{"compound": "gas-phase reaction Al(CH3)ClI → AlI + CH3Cl", "method": "CCSD(T)//PBE0-D3(BJ)", "remark": "not checked against measurements", "298 K enthalpy of reaction [kJ/mol]": 290.8}
{"compound": "gas-phase reaction TiBr4 + H2O → TiBr3(OH) + HBr", "method": "CCSD(T)//PBE0-D3(BJ)", "remark": "not checked against measurements", "molar enthalpy of reaction, Δ_rH_m, at 298 K [kJ/mol]": 16.5}